Calculated properties

r2SCAN+rVV10 predicts that a Zn atom (in C2H5Zn; bonded to C, and to Si of the surface) of the adsorbed product of the step Si-H* + ZnEt2 → Si-ZnEt* + C2H6 on H:Si₀.₅Ge₀.₅(100)-(2×1) with both atoms of every dimer singly H-terminated (surface coverage 0.82 nm⁻²) (remark: one random arrangement of the alloy; the product may have lower forms) has a bond length d(Zn-C) of 1.94 Å, a Zn(adsorbate)-Si(surface) bond distance of 2.33 Å and a height relative to the topmost heavy atom of the surface before adsorption of 2.0 Å.